Simulation summary

substitutional Mg on the Sc site at the Σ5 (210)[001] symmetric tilt grain boundary in L1₂-ordered Al3Sc, areal solute density 1/1.12 nm⁻² by DFT (r2SCAN) (remark: not checked against measurements) → ΔE_seg for the lowest-energy segregation site, bulk Al3Sc substitutional reference (negative = attractive) -0.45 eV